First-principles data

1. Si, nickel-zinc pair (Niᵢ–Zn_Si), charge 0, spin 1, about C3v symmetry, nucleus: Si with 4 Si at 2.36 Å, 5.99 Å from the atom with the most spin, mean of 6 alike: HSE06 (remark: the ground state is unsure) N↑ − N↓ in the atom's Voronoi cell 0.019 electrons, s contribution to the site's PAW-sphere spin magnetisation 0.002 electrons, N_p↑ − N_p↓ in the atom's PAW sphere 0.007 electrons, atomic d spin population ρ_d (PAW sphere) 0.001 electrons
2. monoclinic HfO₂ (No. 14), lithium-strontium pair (Liᵢ–Sr_Hf), total spin moment of 1 μB in the +2 charge state and 0 μB in the +1 charge state: DD-r²SCAN (remark: the host also self-traps holes; from an extrapolated curve; such barriers missed their lab check, and real ones can be far lower) classical hole trapping barrier from configuration-coordinate potential energy curves, defect charge +1 before capture 0.04 eV, E_b (Marcus), hole capture, q = +1 0.05 eV
3. gaseous ZnH(OiPr), name: hydrido(isopropoxo)zinc: binary-encounter-Bethe (BEB) theory on G0W0 levels//ωB97X-D3(BJ) (remark: not checked against measurements) electron-impact total ionization cross section (TICS) at 70 eV 13.6 Å², electron-impact total ionization cross section (TICS) at 100 eV 13.6 Å², electron-impact total ionization cross section (TICS) at 200 eV 11.4 Å², electron-impact total ionization cross section (TICS) at 500 eV 7.18 Å², electron-impact total ionization cross section (TICS) at 1000 eV 4.52 Å²
4. BiSbTe3 (P2/m), Ga on Sb's site, an ordered alloy: r²SCAN+rVV10 with HSE06 band edges (remark: an unsure finite-size correction; a lower state may be missing; this method missed its lab check on levels) zero-phonon line (ZPL) for hole capture at q = -2 0.38 eV, relaxation energy for hole capture in charge state -2 0.13 eV, classical activation energy for non-radiative capture of a hole by the defect with charge -2 0.12 eV